With a search for surface states (r²SCAN+rVV10), we obtain for InLiSe₂ (R3̄m) a calculated portion of the bandgap spanned by surface states of 0.00 eV, a calculated energy by which filled surface states extend into the bandgap of 0.00 eV and a calculated energy depth to which empty surface states extend into the bandgap of 0.00 eV.